{"formula": "Mg1 O4 Sn3", "sg": "R3m, No. 160", "xc": "rev-vdW-DF2", "average volume per atom [Å³ per atom]": 17.4}
{"formula": "Ge3 O8 Si1", "sg": "P2/m, No. 10", "case": "under uniaxial strain of +1.6% in the [001] direction, other dimensions fixed", "xc": "rigid-ion Morse (force field)", "strain energy [meV per atom]": 3.199, "uniaxial stress (tension positive) [GPa]": 6.829}